monoclinic ZrSc₃Ir₆In₄ in Pm was studied in MACE-MPA-0 (machine-learned potential), where its ΔH_mix relative to Sc₂Ir₃In₂ (R3m) and Zr₂Ir₃In₂ (R3m) equals -0.459 meV/atom.